Relaxed structures from a DFT study of these cases:
- a regular Si-Si bond with added N near the interface of SiO2 on Si(001) (model 2)
- a regular Si-Si bond near the interface of SiO2 on Si(001) (model 2)

They can include metastable forms and reference structures, such as a clean host or a free molecule. Learned potentials proposed many of the starting structures, and made any amorphous part.

A periodic cell (H6NO84Si167, charge +1), relaxed in r2SCAN:
258
Lattice="12.1738 0 0 0 12.1738 0 0.0833 -0.0539 29.9199" pbc="T T T"
H 12.14 8.169 0.059
Si 9.079 6.944 0.208
Si 7.037 10.741 0.532
Si 4.116 5.238 0.667
O 7.863 7.932 0.657
Si 0.947 0.399 0.81
O 8.611 5.575 0.937
H 3.539 1.22 1.123
Si 10.073 2.998 1.089
O 3.869 6.789 1.054
Si 11.175 7.746 1.089
O 2.056 11.414 1.142
Si 4.924 1.752 1.217
Si 0.035 4.087 1.216
Si 10.921 11.636 1.253
Si 7.326 8.837 1.932
O 2.997 9.092 1.887
Si 6.16 0.045 2.208
Si 8.743 4.579 2.229
Si 1.145 2.324 2.294
Si 4.747 3.748 2.37
Si 3.549 7.64 2.409
Si 9.937 1.14 2.484
Si 12.062 6.056 2.461
Si 11.006 9.647 2.46
Si 2.525 10.556 2.452
Si 6.749 4.26 3.533
Si 5.599 7.988 3.496
Si 7.942 0.651 3.632
Si 9.044 9.178 3.613
Si 4.367 11.487 3.611
Si 2.967 2.993 3.679
Si 1.804 6.665 3.699
Si 10.283 5.442 3.82
Si 0.648 10.212 3.825
Si 11.666 1.797 3.877
Si 6.14 6.117 4.888
Si 3.69 1.151 4.975
Si 7.319 2.465 4.989
Si 2.403 4.83 5.046
Si 9.648 7.338 5.036
Si 4.948 9.698 5.005
Si 8.504 10.981 5.01
Si 0.069 12.091 5.135
Si 10.983 3.639 5.157
Si 1.232 8.418 5.163
Si 5.498 1.819 6.35
Si 4.302 5.475 6.301
Si 1.919 0.543 6.428
Si 9.122 3.016 6.426
Si 7.866 6.691 6.396
Si 11.508 7.876 6.425
Si 3.115 9.079 6.397
Si 6.715 10.34 6.39
Si 10.346 11.527 6.399
Si 0.629 4.26 6.479
Si 6.105 -0.013 7.724
Si 4.893 3.658 7.707
Si 3.693 7.264 7.745
Si 9.745 1.173 7.765
Si 1.265 2.388 7.761
Si 8.511 4.862 7.757
Si 12.152 6.08 7.809
Si 7.291 8.517 7.76
Si 10.946 9.716 7.776
Si 2.513 10.893 7.788
Si 7.921 0.542 9.104
Si 11.598 1.773 9.106
Si 3.079 3.035 9.103
Si 6.701 4.238 9.118
Si 10.328 5.454 9.146
Si 1.839 6.71 9.113
Si 5.483 7.907 9.131
Si 9.117 9.104 9.121
Si 0.628 10.325 9.107
Si 4.335 11.535 9.138
Si 7.274 2.352 10.432
Si 2.439 4.869 10.448
Si 3.684 1.19 10.458
Si 10.947 3.592 10.452
Si 6.114 6.092 10.472
Si 9.74 7.307 10.488
Si 1.236 8.533 10.499
Si 4.943 9.726 10.54
Si 8.541 10.914 10.507
Si 0.04 12.136 10.497
Si 1.882 0.588 11.842
Si 5.484 1.745 11.847
Si 9.107 2.901 11.758
Si 0.593 4.256 11.789
Si 4.28 5.471 11.793
Si 3.059 9.197 11.844
Si 7.935 6.703 11.856
Si 11.548 7.95 11.856
Si 10.379 11.516 11.853
Si 6.789 10.298 11.953
Si 8.419 4.732 13.016
Si 1.241 2.441 13.127
Si 4.854 3.611 13.13
Si 12.105 6.084 13.137
Si 3.697 7.34 13.094
Si 9.701 1.124 13.202
Si 11.058 9.776 13.307
Si 2.492 10.99 13.306
Si 6.059 12.109 13.287
Si 7.508 8.495 13.386
Si 11.595 1.758 14.421
Si 10.24 5.196 14.351
Si 1.814 6.772 14.355
Si 3.05 3.051 14.498
Si 6.67 4.191 14.484
Si 5.509 7.954 14.496
Si 7.877 0.534 14.618
Si 0.684 10.446 14.724
Si 4.284 11.512 14.764
Si 9.4 9.279 14.906
Si 2.465 5.002 15.683
Si 6.119 6.09 15.74
Si 9.117 6.679 15.7
Si 10.942 3.503 15.789
Si 7.36 2.441 15.891
Si 1.343 8.492 15.894
Si 12.148 0.175 16.038
Si 3.635 1.301 15.958
N 10.069 8.025 16.042
Si 4.924 9.579 16.119
Si 8.5 11.046 16.218
O 7.663 6.536 16.377
Si 0.453 4.668 16.881
Si 11.595 7.695 16.899
Si 4.123 6.025 17.042
O 11.771 6.081 17.131
Si 5.507 1.977 17.22
Si 9.313 2.594 17.227
Si 10.11 0.296 17.302
Si 1.73 1.107 17.328
Si 3.284 8.274 17.297
Si 6.789 9.948 17.563
O 5.185 3.293 18.119
O 5.992 0.824 18.246
H 2.061 0.099 18.364
O 11.416 8.276 18.389
Si 1.324 3.223 18.501
O 9.147 3.403 18.666
Si 4.207 4.428 18.727
O 3.022 8.568 18.89
Si 6.015 11.59 19.03
O 2.761 3.767 19.069
O 9.833 10.177 19.23
O 8.925 7.785 19.288
Si 7.374 8.353 19.33
O 6.318 7.11 19.496
Si 10.289 8.656 19.472
Si 10.463 11.654 19.458
O 4.523 11.331 19.615
O 0.348 3.006 19.767
O 12.037 11.638 19.886
O 4.879 4.957 20.093
Si 8.876 3.222 20.266
O 7.052 11.696 20.272
O 7.857 1.988 20.468
Si 2.96 8.341 20.501
H 7.243 9.162 20.562
O 9.625 0.097 20.699
Si 5.413 6.377 20.652
O 2.326 0.025 20.78
O 1.473 7.866 20.914
O 11.022 8.606 20.893
Si 8.086 0.492 21.042
O 10.26 2.883 21.023
O 8.214 4.516 20.976
O 4.118 7.301 20.968
Si 3.65 11.272 20.976
Si 11.853 2.764 21.215
O 3.223 9.743 21.238
Si 0.755 12.097 21.177
O 0.17 1.319 21.728
Si 12.224 7.876 21.693
O 11.738 6.342 21.79
O 6.312 6.009 21.951
O 4.559 11.744 22.213
O 0.123 3.833 22.318
Si 7.335 4.795 22.327
O 0.676 10.994 22.323
H 7.881 0.401 22.488
O 6.583 3.418 22.759
Si 12.022 5.279 22.962
O 0.126 8.619 23.137
O 8.257 5.223 23.59
Si 12.235 10.186 23.562
O 1.167 5.783 23.72
Si 4.601 0.007 23.768
O 4.968 1.573 23.767
O 10.721 10.72 23.786
O 10.821 5.31 24.022
Si 6.121 2.636 24.108
O 3.144 11.893 24.41
Si 9.436 4.783 24.62
O 5.719 11.385 24.604
O 9.564 3.168 24.718
O 7.347 1.841 24.825
O 8.215 10.635 24.761
O 6.333 8.87 24.95
O 0.977 10.446 24.878
O 3.254 5.206 25.012
O 5.627 6.343 24.966
Si 9.736 11.083 25.022
O 5.509 3.735 25.108
O 9.683 0.528 25.217
Si 1.671 5.394 25.192
Si 6.735 10.384 25.339
Si 8.853 1.906 25.434
Si 4.758 5.091 25.512
Si 2.397 10.954 25.488
O 0.988 3.969 25.604
Si 6.065 7.596 25.888
O 3.334 9.694 25.879
O 9.214 5.443 26.081
O 1.299 6.612 26.198
O 10.313 10.17 26.223
O 2.927 2.441 26.551
O 7.401 7.245 26.728
O 0.463 1.545 26.812
Si 1.391 2.898 26.762
O 4.876 7.9 26.939
O 2.157 11.738 26.877
O 8.79 2.222 27.016
O 6.677 10.539 26.97
O 4.734 5.158 27.129
H 3.636 2.642 27.171
Si 8.29 6.017 27.279
Si 3.745 8.988 27.288
O 12.03 8.492 27.494
Si 1.106 7.423 27.589
Si 11.138 9.863 27.568
Si 0.912 0.219 27.666
O 7.314 4.809 27.765
O 2.438 8.29 27.932
O 12.013 11.201 27.851
O 5.441 2.912 28.08
O 1.157 3.68 28.142
Si 5.78 4.504 28.157
O 5.511 0.289 28.263
O 4.427 10.05 28.319
Si 5.84 10.863 28.349
O 9.292 0.139 28.489
Si 8.889 1.709 28.529
O 9.17 6.578 28.524
O 0.934 6.269 28.734
O 10.015 9.773 28.761
Si 5.875 1.669 29.037
O 1.287 0.732 29.162
O 7.47 1.812 29.291
Si 1.324 4.776 29.294
O 9.893 2.63 29.401
O 5.506 5.114 29.621
Si 9.402 11.082 29.577
O 2.892 4.704 29.756

A periodic cell (H6NO84Si167, charge -1), relaxed in r2SCAN:
258
Lattice="12.1738 0 0 0 12.1738 0 0.0833 -0.0539 29.9199" pbc="T T T"
H 12.116 8.187 0.053
Si 9.068 6.955 0.212
Si 7.018 10.75 0.546
Si 4.107 5.258 0.675
O 7.851 7.936 0.67
Si 0.939 0.407 0.804
O 8.607 5.574 0.919
H 3.524 1.241 1.117
Si 10.057 3.014 1.089
O 3.868 6.809 1.065
Si 11.165 7.76 1.095
O 2.047 11.424 1.145
Si 4.91 1.767 1.226
Si 0.021 4.103 1.222
Si 10.909 11.644 1.25
Si 7.315 8.846 1.95
O 2.988 9.107 1.89
Si 6.142 0.059 2.219
Si 8.734 4.599 2.234
Si 1.136 2.338 2.29
Si 4.737 3.767 2.376
Si 3.543 7.659 2.426
Si 9.92 1.153 2.473
Si 12.058 6.074 2.468
Si 10.995 9.662 2.468
Si 2.513 10.57 2.463
Si 6.74 4.286 3.54
Si 5.588 8.01 3.519
Si 7.931 0.67 3.635
Si 9.033 9.199 3.627
Si 4.349 11.505 3.626
Si 2.955 3.013 3.685
Si 1.798 6.683 3.714
Si 10.273 5.47 3.823
Si 0.636 10.229 3.835
Si 11.645 1.82 3.868
Si 6.133 6.137 4.91
Si 3.678 1.175 4.985
Si 7.316 2.489 4.991
Si 4.942 9.727 5.03
Si 8.492 11.006 5.023
Si 2.394 4.845 5.064
Si 9.64 7.36 5.052
Si 0.043 12.118 5.129
Si 10.974 3.664 5.157
Si 1.222 8.437 5.18
Si 4.297 5.487 6.326
Si 1.884 0.581 6.419
Si 5.498 1.84 6.352
Si 9.117 3.047 6.432
Si 7.862 6.714 6.42
Si 11.5 7.896 6.447
Si 3.105 9.102 6.416
Si 6.709 10.378 6.42
Si 10.332 11.558 6.411
Si 0.614 4.28 6.495
Si 4.909 3.664 7.727
Si 6.115 0.037 7.755
Si 9.742 1.212 7.775
Si 1.241 2.41 7.785
Si 8.511 4.885 7.781
Si 12.137 6.095 7.835
Si 3.686 7.283 7.766
Si 7.285 8.546 7.782
Si 10.93 9.744 7.787
Si 2.471 10.937 7.771
Si 7.932 0.633 9.146
Si 11.571 1.811 9.149
Si 3.083 3.04 9.1
Si 1.831 6.725 9.134
Si 9.11 9.14 9.145
Si 0.609 10.35 9.119
Si 4.286 11.595 9.099
Si 6.712 4.25 9.15
Si 10.322 5.465 9.187
Si 5.479 7.924 9.154
Si 2.472 4.87 10.441
Si 3.685 1.216 10.489
Si 7.369 2.443 10.538
Si 10.908 3.605 10.525
Si 6.145 6.106 10.498
Si 9.72 7.329 10.507
Si 1.197 8.549 10.514
Si 4.845 9.786 10.468
Si 8.522 10.975 10.502
Si 12.182 12.149 10.521
Si 0.641 4.22 11.755
Si 4.298 5.495 11.805
Si 3.024 9.206 11.847
Si 6.644 10.441 11.814
Si 1.871 0.563 11.865
Si 5.508 1.828 11.852
Si 7.914 6.819 11.905
Si 11.531 7.933 11.883
Si 10.355 11.518 11.899
Si 9.101 3.158 11.996
Si 1.288 2.432 13.136
Si 0.055 6.04 13.086
Si 3.696 7.36 13.097
Si 9.723 1.192 13.203
Si 4.953 3.683 13.168
Si 7.283 8.702 13.191
Si 6.024 0.006 13.264
Si 10.925 9.715 13.35
Si 2.412 10.942 13.351
Si 8.564 5.252 13.511
Si 11.665 1.704 14.445
Si 1.863 6.728 14.359
Si 3.134 3.031 14.482
Si 5.468 7.982 14.484
Si 7.871 0.582 14.589
Si 6.715 4.338 14.601
Si 10.62 5.309 14.605
Si 9.015 9.277 14.695
Si 4.257 11.513 14.744
Si 0.582 10.293 14.769
Si 8.772 7.055 15.418
Si 2.551 4.949 15.672
Si 11.123 3.443 15.846
Si 7.411 2.488 15.858
Si 6.127 6.219 15.872
N 10.364 6.506 15.88
Si 12.169 0.074 16.031
Si 3.683 1.288 15.966
Si 1.191 8.316 15.963
Si 4.829 9.579 16.107
Si 8.444 11.062 16.155
O 7.566 6.775 16.571
Si 11.586 7.088 16.937
Si 0.714 4.413 17.016
Si 4.1 6.029 17.094
Si 10.098 0.282 17.234
Si 5.585 2.005 17.203
Si 9.374 2.604 17.185
Si 3.186 8.243 17.305
Si 1.818 0.854 17.35
Si 6.716 9.989 17.52
O 0.142 5.822 17.685
O 5.349 3.38 18.051
O 10.894 7.964 18.092
H 2.236 11.887 18.207
O 5.992 0.892 18.312
Si 1.523 2.915 18.562
O 9.171 3.361 18.659
Si 4.267 4.37 18.734
O 2.999 8.566 18.918
Si 6.009 11.617 19.014
O 2.962 3.475 19.115
O 9.949 10.144 19.107
Si 7.168 8.409 19.331
O 6.215 7.076 19.438
Si 10.171 8.581 19.369
Si 10.498 11.638 19.368
O 8.714 7.91 19.54
O 4.526 11.351 19.631
O 0.515 2.874 19.839
O 12.072 11.689 19.824
O 4.876 4.902 20.137
Si 8.93 3.187 20.25
O 7.064 11.681 20.254
O 7.921 1.956 20.511
Si 2.971 8.32 20.517
H 6.804 9.195 20.537
O 9.657 0.014 20.649
Si 5.394 6.344 20.641
O 11.111 8.502 20.667
O 2.329 0.016 20.818
Si 8.134 0.436 21.017
O 10.334 2.863 20.981
O 8.268 4.476 20.986
O 4.111 7.269 21.008
O 1.507 7.817 20.974
Si 3.657 11.259 20.98
Si 11.913 2.705 21.234
Si 0.747 12.072 21.158
O 3.237 9.728 21.254
Si 12.203 7.817 21.621
O 0.155 1.253 21.809
O 11.718 6.284 21.763
O 6.345 6.001 21.919
O 0.628 10.904 22.241
O 4.569 11.728 22.224
O 0.145 3.788 22.349
Si 7.353 4.78 22.299
H 7.951 0.316 22.467
O 6.58 3.415 22.748
Si 12.017 5.245 22.95
O 12.159 8.576 23.068
Si 12.184 10.139 23.5
O 8.248 5.214 23.587
O 1.149 5.782 23.716
Si 4.583 0.008 23.767
O 4.948 1.577 23.77
O 10.696 10.729 23.77
O 10.819 5.289 24.019
Si 6.107 2.64 24.092
O 3.115 11.887 24.389
Si 9.427 4.782 24.614
O 5.688 11.401 24.638
O 9.55 3.167 24.727
O 7.328 1.846 24.823
O 0.963 10.385 24.799
O 8.191 10.646 24.76
O 3.239 5.22 25.015
O 5.609 6.356 24.959
O 6.314 8.883 24.955
Si 9.718 11.087 25.008
O 5.491 3.744 25.09
O 9.666 0.529 25.221
Si 1.653 5.405 25.188
Si 6.716 10.397 25.349
Si 8.832 1.907 25.435
Si 2.357 10.928 25.44
Si 4.746 5.099 25.501
O 0.983 3.978 25.616
Si 6.047 7.604 25.886
O 3.308 9.685 25.857
O 9.203 5.454 26.075
O 1.279 6.627 26.189
O 10.295 10.165 26.205
O 2.911 2.426 26.571
O 7.384 7.25 26.722
O 0.445 1.558 26.815
Si 1.381 2.906 26.774
O 2.092 11.713 26.826
O 4.858 7.91 26.939
O 8.767 2.224 27.016
O 6.672 10.543 26.981
O 4.727 5.163 27.118
H 3.631 2.662 27.166
Si 8.28 6.026 27.276
Si 3.725 9.001 27.274
O 12.009 8.505 27.488
Si 1.086 7.435 27.583
Si 11.106 9.87 27.561
Si 0.886 0.218 27.651
O 7.302 4.818 27.76
O 11.969 11.216 27.84
O 2.418 8.305 27.923
O 5.425 2.924 28.082
O 1.152 3.691 28.151
Si 5.768 4.515 28.157
O 5.505 0.302 28.263
O 4.404 10.073 28.295
Si 5.828 10.874 28.357
O 9.271 0.153 28.496
Si 8.872 1.724 28.534
O 9.152 6.597 28.52
O 0.916 6.28 28.723
O 9.981 9.783 28.748
Si 5.858 1.681 29.047
O 1.288 0.713 29.144
O 7.453 1.835 29.294
Si 1.31 4.792 29.304
O 9.876 2.654 29.393
O 5.49 5.137 29.612
Si 9.382 11.092 29.584
O 2.882 4.738 29.752

A periodic cell (H6NO84Si167, net moment 1 μB), relaxed in r2SCAN:
258
Lattice="12.1738 0 0 0 12.1738 0 0.0833 -0.0539 29.9199" pbc="T T T"
H 12.127 8.174 0.059
Si 9.071 6.947 0.21
Si 7.029 10.746 0.539
Si 4.106 5.243 0.67
O 7.854 7.933 0.658
Si 0.939 0.405 0.815
O 8.605 5.575 0.934
H 3.531 1.227 1.119
Si 10.064 3.004 1.093
O 3.855 6.794 1.054
Si 11.167 7.751 1.094
O 2.048 11.419 1.142
Si 4.915 1.757 1.222
Si 0.027 4.092 1.222
Si 10.912 11.641 1.257
Si 7.319 8.84 1.937
O 2.991 9.098 1.884
Si 6.152 0.051 2.214
Si 8.737 4.586 2.234
Si 1.138 2.33 2.3
Si 4.739 3.755 2.373
Si 3.541 7.646 2.412
Si 9.928 1.146 2.487
Si 12.056 6.063 2.466
Si 10.999 9.653 2.465
Si 2.518 10.562 2.454
Si 6.742 4.267 3.537
Si 5.591 7.992 3.499
Si 7.935 0.656 3.638
Si 9.037 9.182 3.617
Si 4.359 11.493 3.616
Si 2.962 2.999 3.684
Si 1.799 6.673 3.704
Si 10.277 5.449 3.825
Si 0.642 10.218 3.829
Si 11.656 1.804 3.881
Si 6.135 6.123 4.895
Si 3.685 1.158 4.981
Si 7.313 2.472 4.994
Si 9.643 7.344 5.044
Si 4.942 9.703 5.01
Si 8.498 10.986 5.016
Si 2.398 4.837 5.051
Si 0.061 12.098 5.138
Si 10.976 3.647 5.163
Si 1.226 8.425 5.17
Si 4.297 5.482 6.309
Si 1.911 0.549 6.43
Si 5.494 1.825 6.357
Si 9.116 3.023 6.433
Si 7.861 6.697 6.404
Si 11.503 7.883 6.433
Si 3.109 9.085 6.404
Si 6.709 10.344 6.396
Si 10.341 11.532 6.405
Si 0.625 4.268 6.483
Si 6.099 -0.01 7.728
Si 4.891 3.666 7.717
Si 9.739 1.178 7.77
Si 1.262 2.396 7.765
Si 8.507 4.868 7.766
Si 12.149 6.086 7.816
Si 3.691 7.271 7.755
Si 7.287 8.523 7.77
Si 10.939 9.722 7.786
Si 2.504 10.901 7.79
Si 7.915 0.539 9.109
Si 11.595 1.782 9.107
Si 3.076 3.042 9.111
Si 6.698 4.248 9.131
Si 1.836 6.716 9.122
Si 5.479 7.916 9.143
Si 9.111 9.111 9.134
Si 0.625 10.328 9.116
Si 4.325 11.538 9.139
Si 10.326 5.462 9.154
Si 7.27 2.351 10.433
Si 3.681 1.195 10.463
Si 10.943 3.596 10.456
Si 2.437 4.876 10.458
Si 6.123 6.107 10.489
Si 9.735 7.313 10.498
Si 1.232 8.536 10.513
Si 4.943 9.743 10.544
Si 8.519 10.915 10.523
Si 0.034 12.145 10.498
Si 1.878 0.592 11.846
Si 9.1 2.902 11.757
Si 0.585 4.269 11.796
Si 4.281 5.482 11.8
Si 3.064 9.2 11.849
Si 10.372 11.524 11.849
Si 5.483 1.75 11.854
Si 7.944 6.707 11.883
Si 11.545 7.952 11.869
Si 6.782 10.268 11.978
Si 8.447 4.729 13.024
Si 1.236 2.448 13.127
Si 4.862 3.622 13.133
Si 3.707 7.35 13.111
Si 9.7 1.131 13.2
Si 12.079 6.077 13.154
Si 11.064 9.8 13.302
Si 2.494 10.994 13.309
Si 6.063 12.107 13.279
Si 7.574 8.462 13.471
Si 1.804 6.777 14.349
Si 11.593 1.761 14.425
Si 10.216 5.235 14.405
Si 3.049 3.061 14.491
Si 6.675 4.215 14.485
Si 5.53 7.943 14.519
Si 7.872 0.552 14.617
Si 0.69 10.442 14.724
Si 4.289 11.519 14.761
Si 9.416 9.325 14.906
Si 8.909 6.821 15.478
Si 2.453 5.005 15.678
Si 10.94 3.515 15.773
Si 6.134 6.09 15.793
Si 3.633 1.309 15.95
Si 7.357 2.459 15.889
Si 1.298 8.477 15.899
Si 12.146 0.173 16.03
N 10.017 8.042 16.005
Si 4.909 9.578 16.115
Si 8.505 11.074 16.213
O 7.642 6.478 16.491
Si 0.439 4.675 16.873
Si 11.51 7.679 16.866
Si 4.104 6.025 17.04
O 11.763 6.08 17.128
Si 5.502 1.991 17.215
Si 9.318 2.615 17.218
Si 10.108 0.319 17.299
Si 1.724 1.119 17.316
Si 3.255 8.274 17.288
Si 6.783 9.96 17.55
O 5.168 3.298 18.124
O 5.976 0.837 18.249
H 2.061 0.117 18.358
O 11.365 8.263 18.368
Si 1.312 3.232 18.488
O 9.152 3.412 18.669
Si 4.185 4.433 18.726
O 3.01 8.573 18.89
Si 6.011 11.598 19.02
O 2.746 3.763 19.083
O 9.823 10.193 19.232
O 8.892 7.806 19.33
Si 7.341 8.366 19.323
Si 10.458 11.667 19.447
O 6.294 7.114 19.492
Si 10.265 8.665 19.462
O 4.521 11.334 19.618
O 0.331 3.007 19.757
O 12.031 11.644 19.89
O 4.859 4.958 20.098
Si 8.873 3.234 20.261
O 7.045 11.71 20.268
O 7.851 2.003 20.473
Si 2.949 8.345 20.495
Si 5.395 6.38 20.646
H 7.175 9.176 20.552
O 9.623 0.113 20.694
O 2.321 0.034 20.787
O 1.464 7.868 20.918
O 11.018 8.622 20.88
Si 8.083 0.503 21.032
O 10.25 2.901 21.038
O 8.207 4.527 20.976
O 4.103 7.306 20.976
Si 3.643 11.274 20.971
Si 11.846 2.775 21.206
O 3.207 9.748 21.237
Si 0.748 12.11 21.174
O 0.165 1.333 21.729
Si 12.21 7.889 21.682
O 11.719 6.357 21.793
O 6.295 6.013 21.95
O 4.548 11.739 22.217
O 0.124 3.846 22.308
Si 7.322 4.803 22.319
O 0.669 11.015 22.332
H 7.88 0.408 22.48
O 6.574 3.425 22.76
Si 12.01 5.287 22.955
O 0.112 8.632 23.129
O 8.241 5.23 23.589
Si 12.225 10.196 23.558
O 1.151 5.793 23.723
Si 4.59 0.01 23.765
O 4.957 1.577 23.764
O 10.711 10.729 23.789
O 10.81 5.308 24.019
Si 6.108 2.642 24.104
O 3.135 11.901 24.415
Si 9.422 4.789 24.614
O 5.707 11.393 24.61
O 9.548 3.174 24.72
O 7.33 1.85 24.832
O 8.204 10.639 24.765
O 0.965 10.45 24.879
O 3.239 5.218 25.016
O 5.615 6.348 24.968
O 6.32 8.876 24.953
Si 9.725 11.09 25.022
O 5.489 3.74 25.103
O 9.667 0.534 25.221
Si 1.655 5.403 25.192
Si 6.723 10.391 25.342
Si 8.837 1.912 25.436
Si 4.744 5.097 25.511
Si 2.385 10.96 25.488
O 0.978 3.975 25.607
Si 6.052 7.601 25.89
O 3.323 9.7 25.881
O 9.202 5.452 26.078
O 1.284 6.619 26.201
O 10.302 10.177 26.225
O 2.916 2.451 26.559
O 7.388 7.251 26.73
O 0.454 1.552 26.814
Si 1.38 2.907 26.766
O 4.862 7.905 26.942
O 2.145 11.743 26.879
O 8.78 2.228 27.018
O 6.667 10.543 26.973
O 4.723 5.161 27.128
H 3.627 2.649 27.178
Si 8.28 6.022 27.279
Si 3.734 8.996 27.289
O 12.018 8.5 27.496
Si 1.094 7.43 27.592
Si 11.126 9.871 27.57
Si 0.902 0.226 27.669
O 7.302 4.814 27.762
O 2.427 8.298 27.933
O 12.001 11.208 27.851
O 5.43 2.917 28.083
O 1.141 3.69 28.144
Si 5.769 4.509 28.158
O 5.504 0.295 28.265
O 4.417 10.056 28.32
Si 5.833 10.868 28.355
O 9.282 0.147 28.493
Si 8.88 1.717 28.533
O 9.16 6.582 28.524
O 0.925 6.276 28.736
O 10.003 9.781 28.761
Si 5.865 1.674 29.043
O 1.277 0.737 29.164
O 7.46 1.821 29.292
Si 1.313 4.783 29.3
O 9.883 2.639 29.402
O 5.495 5.123 29.619
Si 9.393 11.09 29.583
O 2.885 4.709 29.75
